[GGA-PBE] In2STe2, nanosheet: density of states N(E) averaged over approximately EF ± 0.2 eV = 0.308 states/eV per atom